When a neutral In-on-Sc antisite (site 2 of 3) in YSc6InN8 (space group P4/mmm) (32-atom cell, from the pure elements) is calculated with PET-OMat-S (machine-learned potential), the E_f is 4.60 eV.
When neutral interstitial Mo (Mo_i) in Mo3NbS2Se6 (space group P3m1, trigonal) (36-atom cell, chemical potentials of the pure elements) is calculated with hybrid DFT (HSE06) (remark: doubtful: it includes the strain energy of another functional's geometry), the E_f is 1.28 eV.